Simulation summary

## amorphous-phase InGaZnO4, Zn atom (bonded to 4 O; 3.91 Å from the defect) at an O vacancy holding two H (charge 0; as two H on metals; the missing O was bonded to 1 Ga and 3 Zn; nearest metals Zn at 1.7 Å, Zn at 1.9 Å, Zn at 2.5 Å, Ga at 3.1 Å and In at 3.4 Å)
HSE06 on r2SCAN geometries results
remark: such values missed their lab check; a learned potential made the glass
C_Q (e²qQ/h) of ⁶⁷Zn: -12.9 MHz